Relaxed structures from a DFT study of N on O's site in amorphous In-Zn oxide (In:Zn = 1:2)

They can include metastable forms and reference structures, such as a clean host or a free molecule. Learned potentials proposed many of the starting structures, and made any amorphous part.

A periodic cell (In24O84Zn48), relaxed in r2SCAN:
156
Lattice="12.4378 0 0 0 12.4378 0 0 0 12.4378" pbc="T T T"
O 2.387 8.101 0.012
O 0.043 2.02 0.088
Zn 8.816 7.288 0.074
Zn 4.373 7.651 0.059
O 2.174 0.24 0.182
In 0.115 12.192 0.209
In 11.674 8.356 0.335
O 10.467 12.012 0.475
O 5.418 0.842 0.856
Zn 8.688 1.383 0.875
O 4.514 10.641 0.911
Zn 10.384 5.354 1.139
Zn 3.693 0.031 1.307
O 7.658 10.253 1.279
O 3.628 3.12 1.394
Zn 6.294 11.604 1.448
Zn 5.791 2.867 1.453
O 8.491 4.704 1.483
O 10.261 7.274 1.507
O 1.569 5.801 1.594
Zn 7.045 6.002 1.739
Zn 11.824 2.479 1.879
In 3.649 5.254 1.883
Zn 1.941 7.718 2.006
O 4.082 7.514 2.063
O 10.132 1.636 2.227
O 7.463 2.141 2.345
O 5.652 4.79 2.321
O 0.202 8.568 2.255
Zn 4.043 9.521 2.406
O 0.008 11.931 2.372
Zn 10.459 12.11 2.438
O 11.164 4.262 2.454
O 1.088 2.679 2.813
O 3.044 0.681 3.078
In 9.106 3.398 3.052
O 7.182 7.458 3.066
Zn 0.675 10.264 3.149
Zn 11.043 7.634 3.218
In 7.956 9.462 3.174
In 0.634 4.815 3.322
Zn 1.084 0.736 3.359
O 2.601 10.362 3.432
O 5.894 11.906 3.365
In 3.19 2.692 3.603
O 9.264 11.242 3.629
Zn 5.334 7.532 3.718
Zn 6.503 1.279 3.801
O 2.796 4.756 3.84
Zn 4.018 11.75 3.963
O 9.497 8.241 4.22
O 4.991 9.349 4.197
O 5.239 2.72 4.297
Zn 6.045 4.535 4.265
O 12.037 6.446 4.362
O 8.05 4.792 4.466
O 2.361 7.722 4.628
Zn 8.231 6.771 4.721
O 12.014 9.827 4.805
O 9.739 2.438 4.904
Zn 9.072 0.547 4.952
O 5.212 6.169 5.058
Zn 0.539 8.115 5.094
O 0.534 0.794 5.202
Zn 3.235 6.091 5.236
Zn 6.336 11.268 5.231
O 0.207 3.99 5.299
In 9.938 10.012 5.315
Zn 11.635 2.213 5.382
In 3.254 9.489 5.44
O 7.642 9.866 5.374
O 7.23 0.644 5.563
O 2.953 2.238 5.84
O 4.442 11.536 5.902
Zn 12.309 11.535 5.891
Zn 8.518 3.724 6.004
O 1.806 10.934 6.133
O 10.279 12.001 6.096
Zn 2.414 0.38 6.213
Zn 4.915 2.592 6.239
In 11.685 5.6 6.335
O 7.776 7.026 6.708
In 1.621 3.603 6.828
O 6.103 4.111 6.789
Zn 5.993 6.095 6.848
O 0.062 7.497 6.886
O 2.931 5.329 6.987
O 9.896 4.853 7.093
O 11.93 2.359 7.335
In 7.558 9.074 7.321
O 9.798 9.478 7.396
O 2.826 8.695 7.456
Zn 7.264 0.944 7.572
O 8.349 2.641 7.589
O 5.16 1.41 7.796
Zn 1.616 6.828 7.948
O 0.493 5.095 8.033
O 12.169 11.535 7.959
In 4.713 11.776 8.033
Zn 11.375 8.447 8.102
O 5.544 9.815 8.057
In 9.903 11.638 8.145
Zn 8.813 6.129 8.202
In 1.643 10.378 8.171
O 7.766 11.565 8.155
In 10.263 3.071 8.333
O 2.676 12.309 8.351
O 5.422 6.761 8.617
In 0.243 0.995 8.709
O 1.804 2.529 8.683
In 6.667 3.557 8.732
Zn 3.882 5.475 8.702
Zn 3.688 2.169 9.038
O 10.236 7.148 9.095
In 4.148 8.429 9.072
O 10.317 1.094 9.264
O 0.339 9.188 9.322
O 4.657 3.891 9.459
O 7.638 8.727 9.481
Zn 0.826 4.024 9.616
O 7.738 5.153 9.608
O 2.666 6.786 9.636
Zn 6.84 10.525 9.589
O 7.071 1.735 9.699
Zn 9.524 8.76 9.935
O 11.302 3.92 9.984
O 9.925 10.727 10.079
O 2.919 10.218 10.166
Zn 11.862 10.724 10.222
Zn 6.62 7.122 10.275
O 5.421 11.636 10.256
Zn 11.099 5.93 10.366
Zn 8.787 1.189 10.452
O 0.553 12.38 10.471
Zn 2.578 12.257 10.588
O 3.701 1.502 10.866
O 5.157 8.494 10.969
Zn 1.534 9.084 11.03
O 1.803 4.093 11.242
In 5.84 1.1 11.265
Zn 4.732 4.281 11.343
O 12.407 6.918 11.419
Zn 11.09 2.796 11.52
Zn 4.512 10.316 11.459
In 8.058 4.45 11.735
In 1.888 6.134 11.699
O 9.223 2.623 11.804
O 9.805 5.642 11.756
O 7.869 0.147 11.909
O 9.715 8.847 11.891
O 6.248 3.303 11.974
O 0.11 10.104 12.016
In 9.014 10.815 12.149
O 3.971 5.724 12.241
O 7.096 6.503 12.157
In 2.235 2.392 12.392

A periodic cell (In24O84Zn48), relaxed in r2SCAN:
156
Lattice="12.4378 0 0 0 12.4378 0 0 0 12.4378" pbc="T T T"
O 12.256 2.015 0.039
Zn 5.082 7.379 0.131
In 0.029 12.266 0.233
O 2.109 0.542 0.256
In 11.61 8.438 0.341
In 1.852 2.688 0.418
O 10.415 11.921 0.536
Zn 8.735 1.378 0.826
O 4.413 10.685 0.831
O 5.496 0.785 0.888
O 7.593 10.061 0.987
Zn 3.715 0.143 1.21
Zn 10.215 5.63 1.338
O 3.636 3.167 1.449
Zn 5.819 2.821 1.468
Zn 3.334 9.192 1.549
Zn 6.243 11.363 1.495
O 8.486 4.682 1.558
O 1.641 5.922 1.711
O 10.013 7.647 1.658
Zn 11.588 2.541 1.773
Zn 7.054 5.958 1.845
In 3.724 5.355 1.982
O 4.412 7.519 2.065
O 0.172 8.566 2.215
O 10.076 1.536 2.32
O 5.685 4.692 2.3
O 7.473 2.077 2.363
O 11.103 4.332 2.43
O 12.418 11.938 2.376
O 1.035 2.682 2.52
Zn 10.381 11.988 2.508
In 8.503 9.023 2.595
Zn 1.651 7.497 2.873
O 3.033 0.65 3.042
In 9.076 3.331 3.093
O 7.231 7.427 3.095
Zn 0.675 10.269 3.085
O 2.654 10.059 3.173
Zn 1.085 0.77 3.268
In 0.601 4.747 3.292
O 9.251 10.78 3.431
O 5.872 11.709 3.386
Zn 11.154 7.888 3.45
In 3.266 2.659 3.608
Zn 3.935 11.475 3.646
Zn 6.479 1.116 3.724
O 2.761 4.697 3.842
Zn 5.393 7.678 3.764
Zn 6.071 4.405 4.212
O 5.281 2.606 4.275
O 12.201 6.48 4.289
O 9.483 8.086 4.43
O 8.038 4.695 4.479
O 11.777 9.779 4.588
Zn 8.219 6.664 4.737
O 2.359 7.692 4.676
O 5.195 6.026 4.889
O 9.865 2.519 4.981
O 0.677 0.694 5.153
Zn 3.261 6.021 5.228
Zn 8.991 0.823 5.328
O 0.265 3.944 5.257
O 5.326 8.847 5.294
Zn 6.228 11.243 5.315
Zn 11.766 2.146 5.397
Zn 0.627 8.537 5.401
In 9.658 9.964 5.42
O 7.131 0.715 5.603
In 3.375 9.427 5.59
O 4.123 11.496 5.619
Zn 12.239 11.478 5.739
O 2.971 2.284 5.792
Zn 2.606 0.323 6.038
O 1.494 10.346 5.964
O 10.261 12.024 5.954
Zn 8.632 3.812 6.064
O 7.652 10.206 6.055
Zn 4.948 2.464 6.216
In 11.809 5.649 6.239
O 7.672 6.839 6.649
Zn 5.87 5.902 6.696
In 1.675 3.598 6.859
O 6.043 3.988 6.861
O 0.155 7.486 6.92
O 3.01 5.332 7.008
In 6.656 8.692 7.028
O 10.017 4.954 7.056
O 12.098 2.337 7.323
O 10.165 9.573 7.489
Zn 7.133 1.084 7.625
O 2.784 8.625 7.562
O 8.46 2.771 7.666
O 5.09 1.285 7.765
O 12.205 11.63 7.85
O 0.559 5.07 8.006
Zn 1.7 6.785 7.969
O 2.46 12.277 7.997
Zn 8.895 6.273 8.116
O 5.306 10.032 8.129
In 1.563 10.349 8.07
In 10.076 11.657 8.073
Zn 11.531 8.397 8.205
In 10.459 3.187 8.299
O 5.386 6.952 8.344
O 8.105 12.122 8.538
In 0.529 0.975 8.656
Zn 3.937 5.548 8.728
In 4.458 11.907 8.707
O 1.923 2.634 8.791
In 6.757 3.724 8.799
Zn 3.816 2.329 9.054
O 10.289 7.16 9.131
O 7.609 8.719 9.108
In 4.065 8.49 9.193
Zn 7.068 10.607 9.172
O 0.44 9.245 9.435
O 10.537 1.349 9.459
O 4.711 4.005 9.551
Zn 9.473 8.913 9.602
O 6.991 1.893 9.696
Zn 0.889 4.127 9.724
O 7.695 5.401 9.66
O 2.705 6.771 9.716
O 11.351 4.077 10.01
Zn 6.686 7.158 9.981
O 3.085 10.41 10.144
O 9.992 10.827 10.053
Zn 8.724 1.104 10.194
Zn 11.882 10.736 10.286
O 3.99 0.956 10.4
O 5.837 11.473 10.391
Zn 11.075 5.996 10.507
O 0.591 12.366 10.479
O 5.3 8.377 10.916
Zn 2.501 12.277 10.886
Zn 1.647 9.281 11.093
Zn 10.975 2.541 11.164
In 5.985 1.026 11.308
O 1.8 4.207 11.417
Zn 4.7 4.268 11.467
Zn 4.83 10.22 11.465
O 12.418 6.938 11.584
O 9.734 8.852 11.674
O 7.962 0.222 11.848
O 9.164 2.656 11.778
In 8.073 4.45 11.83
O 9.721 5.797 11.884
In 1.976 6.328 11.854
O 6.245 3.305 12.015
In 8.984 10.834 12.003
O 0.159 10.177 12.088
O 4.003 5.756 12.328
O 6.976 6.568 12.325
Zn 8.669 7.436 12.273
O 2.599 8.311 12.406

A periodic cell (In24NO83Zn48, charge +1), relaxed in r2SCAN:
156
Lattice="12.4378 0 0 0 12.4378 0 0 0 12.4378" pbc="T T T"
O 12.303 1.984 0.02
Zn 4.946 7.316 0.049
Zn 8.594 7.422 0.069
O 1.985 0.227 0.169
O 7.168 0.219 0.232
In 11.398 8.382 0.197
In 2.074 2.37 0.305
O 10.192 12.203 0.484
O 4.523 10.774 0.865
Zn 8.541 1.47 1.017
Zn 10.277 5.469 1.127
O 7.6 10.056 1.406
O 3.759 3.074 1.504
Zn 5.821 3.227 1.54
O 8.418 4.755 1.504
O 9.967 7.39 1.51
Zn 6.231 11.502 1.545
Zn 2.814 11.642 1.521
O 1.627 6.037 1.654
Zn 1.698 8.074 1.691
Zn 11.709 2.539 1.804
In 3.652 5.397 1.991
Zn 7.122 6.125 1.961
O 4.475 7.484 1.971
O 12.282 8.61 2.09
O 12.393 11.926 2.131
Zn 4.044 9.343 2.18
O 10.038 1.742 2.325
O 7.333 2.334 2.396
O 1.175 2.607 2.44
O 11.187 4.361 2.37
O 5.656 4.962 2.449
O 2.221 9.967 2.393
Zn 10.482 12.236 2.47
Zn 0.38 10.251 3.022
In 9.056 3.519 3.119
O 2.966 0.393 3.177
Zn 1.008 0.719 3.243
In 0.656 4.905 3.239
Zn 10.979 7.619 3.203
O 7.242 7.549 3.265
In 8.177 9.468 3.287
O 5.967 12.095 3.33
In 3.188 2.565 3.581
O 9.431 11.289 3.741
O 2.75 4.692 3.831
Zn 5.365 7.694 3.788
Zn 6.401 1.49 3.859
Zn 4.203 11.583 3.989
O 4.729 9.577 4.072
O 12.146 6.526 4.305
O 5.137 2.87 4.425
Zn 6.04 4.648 4.37
O 9.631 8.305 4.411
O 8.052 4.906 4.489
O 12.389 0.653 4.783
O 12.171 9.868 4.842
Zn 9.214 0.656 4.938
Zn 8.309 6.847 4.854
O 9.658 2.599 4.955
O 2.588 7.71 4.981
O 5.199 6.315 5.124
Zn 0.728 8.148 5.113
O 0.223 3.954 5.168
Zn 6.582 11.489 5.211
Zn 11.544 2.265 5.301
Zn 3.252 5.93 5.334
O 7.614 9.908 5.325
O 7.351 0.847 5.44
In 10.108 10.157 5.502
O 2.772 2.046 5.704
Zn 0.252 11.546 5.835
In 3.669 9.331 5.889
O 4.726 11.711 5.934
Zn 8.397 3.802 6.089
O 2.168 10.893 6.072
Zn 2.982 0.256 6.31
In 11.788 5.564 6.255
Zn 4.656 3.014 6.359
O 10.093 12.136 6.359
In 1.564 3.419 6.794
O 6.354 4.184 6.788
O 3.377 4.612 6.825
O 7.777 7.05 6.775
O 0.089 7.428 6.834
Zn 6.016 6.132 6.886
O 9.96 4.9 7.067
O 11.972 2.381 7.241
Zn 7.082 1.208 7.311
In 7.442 9.119 7.273
N 9.778 9.325 7.484
O 5.258 9.533 7.617
O 5.173 1.595 7.725
O 8.401 2.65 7.703
O 2.715 8.588 7.679
O 0.056 11.542 7.803
O 7.3 11.598 7.909
O 0.717 5.059 7.959
Zn 11.328 8.255 8.02
In 5.066 11.715 8.086
Zn 8.827 6.115 8.192
Zn 1.392 7.061 8.247
In 1.834 10.451 8.225
In 10.343 3.167 8.283
In 9.393 12.114 8.268
O 3.029 12.3 8.372
Zn 3.747 5.314 8.638
O 5.313 6.612 8.629
In 0.184 0.996 8.661
O 1.784 2.432 8.736
In 6.601 3.553 8.805
O 10.044 10.178 8.769
Zn 3.675 2 9.067
In 4.136 8.289 9.146
O 10.235 7.049 9.165
O 0.429 9.014 9.191
O 10.42 1.242 9.335
O 7.467 8.768 9.422
O 4.589 3.787 9.487
Zn 0.964 4.019 9.663
O 7.657 5.207 9.653
O 2.627 6.583 9.668
O 7.058 1.739 9.782
Zn 11.85 10.623 9.754
Zn 7.128 10.669 9.809
Zn 9.338 8.606 9.875
O 11.385 3.963 9.97
Zn 6.621 7.016 10.132
O 2.836 10.288 10.252
O 5.477 11.548 10.265
O 8.672 11.707 10.399
O 0.498 12.279 10.35
Zn 11.051 5.871 10.471
Zn 8.747 1.23 10.567
Zn 2.559 12.274 10.673
O 3.76 1.456 11
O 5.149 8.453 10.951
Zn 1.393 9.14 11.021
In 5.803 1.086 11.287
Zn 10.966 2.789 11.42
O 1.906 4.021 11.372
Zn 4.366 4.022 11.385
Zn 4.473 10.237 11.445
O 12.335 6.828 11.553
O 9.484 8.988 11.749
O 12.187 10.118 11.723
In 7.906 4.479 11.792
O 9.618 5.728 11.759
In 1.92 6.157 11.771
O 9.105 2.627 11.868
O 6.112 3.261 12.033
O 6.901 6.567 12.218
O 3.964 5.632 12.314
O 2.374 8.162 12.312
In 8.745 10.912 12.341
In 12.295 12.19 12.423

A periodic cell (In24NO83Zn48, charge +1), relaxed in HSE06:
156
Lattice="12.4378 0 0 0 12.4378 0 0 0 12.4378" pbc="T T T"
O 12.272 2 0.049
Zn 4.922 7.3 0.03
In 12.293 12.202 0.001
Zn 8.62 7.403 0.052
O 7.161 0.223 0.218
O 1.968 0.283 0.195
In 11.405 8.383 0.188
In 2.013 2.411 0.361
O 10.203 12.185 0.482
O 4.523 10.779 0.853
Zn 8.508 1.49 1.015
Zn 10.263 5.465 1.149
O 7.63 10.078 1.416
O 3.727 3.084 1.512
Zn 5.803 3.239 1.538
O 8.409 4.748 1.511
O 9.988 7.385 1.496
Zn 6.235 11.498 1.535
Zn 2.824 11.664 1.512
O 1.616 6.025 1.658
Zn 1.692 8.068 1.671
Zn 11.68 2.541 1.833
Zn 7.101 6.126 1.943
In 3.632 5.398 1.98
O 4.454 7.486 1.96
O 12.281 8.61 2.075
O 12.39 11.933 2.14
Zn 4.039 9.351 2.174
O 10.003 1.735 2.329
O 7.313 2.346 2.403
O 11.182 4.362 2.395
O 5.63 4.973 2.437
O 2.218 9.974 2.362
O 1.156 2.613 2.466
Zn 10.473 12.232 2.463
Zn 0.384 10.246 3.011
In 9.037 3.51 3.126
O 2.971 0.404 3.181
O 7.238 7.557 3.249
Zn 10.991 7.622 3.2
Zn 1.011 0.714 3.26
In 0.649 4.912 3.253
In 8.182 9.467 3.287
O 5.965 12.086 3.324
In 3.179 2.576 3.59
O 9.44 11.269 3.743
O 2.741 4.697 3.821
Zn 5.358 7.696 3.775
Zn 6.391 1.48 3.858
Zn 4.207 11.587 3.993
O 4.7 9.57 4.076
Zn 6.036 4.647 4.347
O 12.144 6.521 4.321
O 5.127 2.87 4.417
O 9.629 8.308 4.392
O 8.046 4.896 4.484
O 12.403 0.654 4.805
Zn 8.299 6.847 4.835
O 12.173 9.864 4.843
Zn 9.226 0.653 4.949
O 9.671 2.601 4.95
O 2.589 7.715 5.038
O 5.207 6.31 5.113
Zn 0.724 8.138 5.141
O 0.239 3.963 5.186
Zn 6.588 11.484 5.203
Zn 11.561 2.272 5.314
Zn 3.264 5.925 5.325
O 7.61 9.894 5.318
O 7.361 0.841 5.424
In 10.111 10.146 5.493
O 2.764 2.051 5.7
Zn 0.259 11.535 5.848
In 3.662 9.344 5.898
O 4.736 11.705 5.935
Zn 8.412 3.802 6.089
O 2.177 10.895 6.088
Zn 3.003 0.264 6.324
In 11.808 5.552 6.276
Zn 4.662 3.02 6.355
O 10.1 12.114 6.357
In 1.576 3.417 6.801
O 6.365 4.17 6.802
O 3.38 4.606 6.824
O 7.786 7.044 6.765
Zn 6.033 6.114 6.87
O 0.084 7.411 6.857
O 9.98 4.896 7.075
Zn 7.079 1.222 7.288
O 11.971 2.388 7.259
In 7.461 9.101 7.258
N 9.777 9.335 7.475
O 5.283 9.528 7.604
O 5.176 1.589 7.711
O 8.406 2.652 7.707
O 2.736 8.625 7.713
O 0.085 11.555 7.827
O 7.312 11.622 7.902
O 0.734 5.048 7.959
Zn 11.329 8.262 8.033
In 5.083 11.709 8.076
Zn 8.84 6.114 8.187
In 1.861 10.476 8.249
In 10.338 3.157 8.28
Zn 1.404 7.081 8.257
In 9.393 12.107 8.253
O 3.062 12.297 8.358
Zn 3.758 5.298 8.638
O 5.328 6.595 8.617
In 0.176 1.003 8.664
O 1.785 2.418 8.731
O 10.044 10.175 8.724
In 6.606 3.554 8.811
Zn 3.686 1.986 9.063
In 4.177 8.264 9.116
O 10.227 7.062 9.174
O 0.437 9.037 9.19
O 10.402 1.225 9.309
O 7.471 8.756 9.403
O 4.6 3.779 9.491
Zn 0.951 3.996 9.66
O 7.661 5.194 9.66
O 2.64 6.574 9.66
O 7.058 1.751 9.786
Zn 11.871 10.644 9.759
Zn 7.139 10.664 9.783
Zn 9.339 8.635 9.868
O 11.369 3.953 9.961
Zn 6.632 7 10.127
O 5.49 11.536 10.242
O 2.803 10.358 10.294
O 8.678 11.684 10.404
O 0.473 12.322 10.371
Zn 11.037 5.872 10.475
Zn 8.745 1.216 10.555
Zn 2.539 12.317 10.71
O 5.13 8.447 10.931
O 3.793 1.446 10.989
Zn 1.399 9.163 11.028
In 5.813 1.07 11.266
Zn 10.952 2.801 11.426
O 1.866 4.016 11.39
Zn 4.368 3.99 11.393
Zn 4.47 10.241 11.421
O 12.33 6.825 11.553
O 9.492 8.987 11.747
O 12.186 10.127 11.73
In 7.903 4.468 11.8
O 9.615 5.695 11.767
In 1.912 6.149 11.757
O 9.093 2.619 11.859
O 6.12 3.26 12.04
O 6.906 6.571 12.218
O 3.945 5.612 12.308
O 2.364 8.137 12.294
In 8.76 10.91 12.341

A periodic cell (In24O84Zn48), relaxed in HSE06:
156
Lattice="12.4378 0 0 0 12.4378 0 0 0 12.4378" pbc="T T T"
O 12.254 2.017 0.045
Zn 5.079 7.361 0.118
O 2.111 0.565 0.243
In 0.043 12.273 0.229
In 11.615 8.445 0.343
In 1.836 2.699 0.434
O 10.44 11.915 0.52
Zn 8.713 1.406 0.817
O 4.419 10.695 0.816
O 5.506 0.796 0.859
O 7.62 10.076 0.998
Zn 3.722 0.166 1.195
Zn 10.21 5.63 1.353
Zn 5.823 2.832 1.451
O 3.618 3.168 1.457
Zn 3.35 9.194 1.538
Zn 6.236 11.355 1.494
O 8.485 4.686 1.574
O 1.639 5.911 1.727
O 10.015 7.652 1.655
Zn 11.574 2.54 1.772
Zn 7.045 5.961 1.851
In 3.715 5.352 1.979
O 4.408 7.51 2.063
O 0.169 8.557 2.208
O 10.057 1.536 2.313
O 5.67 4.696 2.297
O 7.465 2.091 2.371
O 11.102 4.327 2.441
O 12.434 11.939 2.362
O 1.023 2.681 2.524
Zn 10.392 11.987 2.486
In 8.514 9.018 2.593
Zn 1.629 7.479 2.896
O 3.043 0.664 3.035
In 9.07 3.329 3.093
O 7.233 7.44 3.096
Zn 0.676 10.26 3.07
O 2.653 10.054 3.16
Zn 1.096 0.769 3.266
In 0.6 4.732 3.296
O 9.279 10.759 3.417
O 5.863 11.718 3.38
Zn 11.166 7.889 3.463
In 3.273 2.662 3.611
Zn 3.921 11.474 3.646
Zn 6.467 1.125 3.729
O 2.759 4.687 3.836
Zn 5.389 7.67 3.766
Zn 6.074 4.403 4.2
O 5.271 2.611 4.286
O 12.208 6.46 4.289
O 9.485 8.083 4.421
O 8.041 4.688 4.483
O 11.792 9.763 4.588
Zn 8.213 6.668 4.736
O 2.364 7.698 4.69
O 5.196 6.017 4.889
O 9.867 2.512 4.971
O 0.673 0.686 5.148
Zn 3.263 6.012 5.224
Zn 9.006 0.813 5.324
O 0.28 3.943 5.266
O 5.309 8.83 5.308
Zn 6.234 11.25 5.302
Zn 11.776 2.151 5.408
Zn 0.641 8.54 5.427
In 9.659 9.952 5.402
O 7.145 0.713 5.596
In 3.375 9.427 5.611
O 4.112 11.484 5.611
Zn 12.239 11.471 5.741
O 2.964 2.286 5.797
O 10.258 11.998 5.95
O 7.651 10.188 6.031
O 1.495 10.344 5.983
Zn 2.605 0.321 6.053
Zn 8.673 3.811 6.062
Zn 4.938 2.475 6.228
In 11.832 5.639 6.24
O 7.669 6.852 6.65
Zn 5.887 5.896 6.689
In 1.678 3.593 6.868
O 6.029 3.986 6.897
O 0.155 7.469 6.926
O 3.002 5.325 7.006
In 6.651 8.7 7.018
O 10.04 4.962 7.055
O 12.083 2.339 7.334
O 10.171 9.556 7.458
Zn 7.138 1.095 7.621
O 2.783 8.646 7.574
O 8.471 2.796 7.682
O 5.09 1.266 7.762
O 12.192 11.636 7.861
O 0.567 5.055 8
Zn 1.702 6.775 7.973
O 2.46 12.267 8.012
Zn 8.901 6.273 8.112
O 5.304 10.037 8.124
In 1.559 10.358 8.077
In 10.068 11.603 8.052
Zn 11.527 8.389 8.202
In 10.464 3.2 8.313
O 5.374 6.957 8.33
O 8.125 12.129 8.52
In 0.494 0.977 8.664
Zn 3.94 5.546 8.721
In 4.456 11.903 8.709
O 1.91 2.616 8.789
In 6.757 3.724 8.815
Zn 3.812 2.319 9.056
O 10.283 7.168 9.141
O 7.605 8.728 9.092
In 4.063 8.486 9.184
Zn 7.068 10.619 9.151
O 0.434 9.259 9.425
O 10.553 1.384 9.483
O 4.705 3.999 9.551
Zn 9.459 8.9 9.63
O 6.992 1.894 9.695
Zn 0.888 4.113 9.729
O 7.684 5.404 9.657
O 2.708 6.771 9.713
Zn 6.674 7.166 9.949
O 11.351 4.092 10.011
O 9.984 10.816 10.042
Zn 8.733 1.102 10.177
O 3.087 10.408 10.151
Zn 11.878 10.742 10.288
O 4.003 0.943 10.391
O 5.841 11.472 10.38
Zn 11.069 6.005 10.524
O 0.585 12.373 10.479
O 5.287 8.368 10.902
Zn 2.496 12.291 10.871
Zn 1.644 9.283 11.092
Zn 10.966 2.556 11.173
In 5.998 1.009 11.29
O 1.778 4.213 11.437
Zn 4.819 10.217 11.445
Zn 4.701 4.269 11.462
O 12.42 6.946 11.6
O 9.735 8.866 11.691
O 7.978 0.222 11.835
O 9.155 2.682 11.785
In 8.071 4.466 11.848
O 9.715 5.796 11.897
In 1.971 6.328 11.863
O 6.256 3.328 12.008
In 9.001 10.845 12.012
O 0.157 10.181 12.086
O 3.988 5.747 12.332
O 6.981 6.576 12.342
Zn 8.682 7.438 12.3
O 2.59 8.302 12.403

A periodic cell (In24O84Zn48), relaxed in r2SCAN:
156
Lattice="12.4378 0 0 0 12.4378 0 0 0 12.4378" pbc="T T T"
O 0.041 1.996 0.042
O 2.416 8.103 0.044
Zn 8.697 7.29 0.052
Zn 4.455 7.584 0.068
O 2.182 0.232 0.199
In 0.119 12.169 0.158
In 11.524 8.316 0.27
O 10.472 12.039 0.46
O 5.425 0.839 0.897
Zn 8.725 1.425 0.882
O 4.549 10.643 0.917
Zn 10.367 5.33 1.094
Zn 3.703 0.007 1.317
O 7.691 10.279 1.257
O 3.662 3.089 1.425
Zn 6.35 11.646 1.447
Zn 5.817 2.887 1.49
O 8.478 4.712 1.485
O 10.076 7.222 1.466
O 1.59 5.886 1.661
Zn 7.048 6.044 1.798
Zn 11.857 2.433 1.857
In 3.666 5.285 1.952
O 4.253 7.467 2.046
Zn 1.774 7.848 1.996
O 12.323 8.496 2.184
Zn 3.902 9.456 2.244
O 10.151 1.647 2.258
O 5.676 4.788 2.336
O 0.024 11.888 2.314
O 7.49 2.162 2.361
O 11.225 4.244 2.376
Zn 10.477 12.126 2.421
O 1.176 2.551 2.703
In 9.126 3.437 3.064
O 7.151 7.556 3.099
Zn 0.399 10.169 3.064
O 3.15 0.36 3.197
Zn 10.88 7.519 3.174
O 2.208 9.49 3.166
In 7.941 9.571 3.189
Zn 1.153 0.625 3.346
In 0.667 4.79 3.304
O 6.207 11.863 3.414
In 3.235 2.541 3.562
Zn 5.31 7.636 3.735
O 9.319 11.275 3.659
O 2.806 4.629 3.829
Zn 6.547 1.341 3.862
Zn 4.381 11.539 4.013
O 9.462 8.291 4.229
O 4.726 9.5 4.156
O 5.241 2.743 4.343
Zn 6.07 4.561 4.267
O 11.934 6.379 4.33
O 8.076 4.849 4.444
Zn 8.217 6.817 4.716
Zn 9.172 0.603 4.938
O 9.728 2.517 4.924
O 12.017 9.791 4.867
O 2.233 7.343 5.001
O 0.393 0.752 5.074
O 5.212 6.232 5.052
Zn 0.406 8.005 5.067
O 0.234 3.943 5.246
Zn 11.613 2.2 5.324
In 2.997 9.239 5.323
In 9.941 10.024 5.341
Zn 3.291 5.791 5.359
O 7.607 9.892 5.392
Zn 6.549 11.474 5.435
O 7.362 0.804 5.612
O 2.91 2.076 5.718
Zn 12.36 11.534 5.881
Zn 8.432 3.775 6.046
O 1.912 10.908 6.024
O 4.632 11.769 5.966
Zn 2.737 0.232 6.139
O 10.278 12.003 6.134
Zn 4.751 2.893 6.313
In 11.748 5.537 6.33
O 6.34 4.167 6.734
O 7.797 7.047 6.71
In 1.623 3.404 6.769
Zn 6.023 6.115 6.835
O 3.442 4.57 6.889
O 12.359 7.486 6.902
O 9.945 4.861 7.115
O 11.989 2.349 7.299
In 7.505 9.064 7.322
O 9.731 9.517 7.419
O 2.766 8.672 7.488
Zn 7.266 1.049 7.612
O 8.399 2.681 7.666
O 5.164 1.57 7.821
O 0.786 5.127 7.891
O 12.231 11.507 7.927
Zn 1.432 7.11 8.116
Zn 11.291 8.502 8.089
O 5.527 9.828 8.078
In 4.825 11.867 8.089
Zn 8.832 6.128 8.191
In 1.699 10.409 8.152
O 7.702 11.621 8.163
In 9.858 11.669 8.152
In 10.322 3.072 8.305
O 2.755 12.267 8.335
Zn 3.789 5.437 8.627
O 5.355 6.745 8.563
In 0.266 0.97 8.704
O 1.812 2.482 8.717
In 6.659 3.59 8.743
Zn 3.712 2.235 9.085
O 10.224 7.164 9.106
In 4.146 8.426 9.066
O 10.365 1.098 9.266
O 0.39 9.123 9.257
O 4.686 3.945 9.511
O 7.604 8.708 9.471
Zn 0.928 4.085 9.552
O 7.691 5.229 9.614
O 2.647 6.741 9.61
Zn 6.828 10.499 9.605
O 7.082 1.771 9.731
O 11.389 3.97 9.914
Zn 9.479 8.766 9.916
O 9.942 10.729 10.057
Zn 6.602 7.049 10.217
O 2.924 10.208 10.198
Zn 11.89 10.668 10.158
O 5.445 11.645 10.294
Zn 11.086 5.934 10.357
O 0.593 12.316 10.443
Zn 8.812 1.244 10.454
Zn 2.619 12.262 10.59
O 3.714 1.507 10.893
O 5.153 8.463 10.956
Zn 1.544 9.104 11.085
In 5.857 1.12 11.301
O 1.758 4.099 11.272
Zn 4.759 4.297 11.384
O 12.399 6.905 11.418
Zn 11.145 2.859 11.468
Zn 4.522 10.284 11.464
In 8.037 4.452 11.749
O 9.769 5.646 11.716
O 9.277 2.663 11.797
In 1.88 6.133 11.763
O 7.89 0.198 11.918
O 9.614 8.849 11.86
O 6.26 3.288 12.005
O 0.052 10.061 11.98
In 9.02 10.851 12.128
O 7.005 6.47 12.166
O 3.937 5.691 12.284
In 2.229 2.397 12.43
